First-principles data

Q: What does rev-vdW-DF2 give for W–C$_2$H$_5$ bond cleavage in adsorbed W(C$_2$H$_5$), giving W* + C$_2$H$_5$*, on W(110)?
A: The d$_{TS}$(W-C), breaking bond is 2.72 angstrom, the imaginary frequency of the transition state (magnitude, rigid slab) is 141 cm-1, the net Bader charge of the adsorbate at the transition state is -0.51 e and the ZPE(TS) − ZPE(reactant state) is -0.02 eV.